Computed values

compound, symmetry, case, functional, remark, result
B2NP, P-4m2, +0.8% biaxial strain in the (001) plane, DFT (PBEsol), doubtful: the gap is so narrow that the bands may be inverted, hole effective mass mh* harmonically averaged over directions 0.255 m_e
Ba4N2FBr, R-3m, -, DFT-LDA, -, hole effective mass mh* harmonically averaged over directions 2.429 m_e
Sr2Se3, I4_1md, -, r2SCAN meta-GGA, -, hole effective mass mh* harmonically averaged over directions 0.851 m_e
RbLi2F3, I4/mmm, -, r2SCAN meta-GGA, doubtful, hole effective mass mh* harmonically averaged over directions 2.304 m_e
KRb3Tl4S4, P3m1, -, DFT (PBEsol), -, hole effective mass mh* harmonically averaged over directions 1.081 m_e; G_Hill 8.19 GPa; Young's modulus (Voigt–Reuss–Hill average) 21.23 GPa; C11 29.36 GPa; C12 10.17 GPa; C13 12.64 GPa
Ba4Te3O, Pm-3m, -, r2SCAN meta-GGA, -, hole effective mass mh* harmonically averaged over directions 1.381 m_e
Sn4PbSeTe4, Cm, -, optB88-vdW, doubtful: the gap is so narrow that the bands may be inverted, hole effective mass mh* harmonically averaged over directions 0.086 m_e
KBiSSe, R3m, -, mTASK, doubtful, hole effective mass mh* harmonically averaged over directions 1.854 m_e